First-principles data

r²SCAN run on InGaZnO4 in the amorphous phase, O atom (bonded to 1 In, 1 Ga and 1 Zn; 2.80 Å from the defect) at an O vacancy holding two H (charge 0; as two H on metals; the missing O was bonded to 2 In, 1 Ga and 1 Zn; nearest metals In at 2.1 Å, Zn at 2.2 Å, Ga at 2.3 Å, In at 2.6 Å and Zn at 3.0 Å) (remark: not checked against measurements; a learned potential made the glass; with the core hole its sign may differ) finished: initial-state O 1s core-level shift (CLS) from the mean O binding energy in the defect-free film = -0.25 eV, initial-state O 1s core-level binding energy shift relative to the same atom in the defect-free structure = 0.00 eV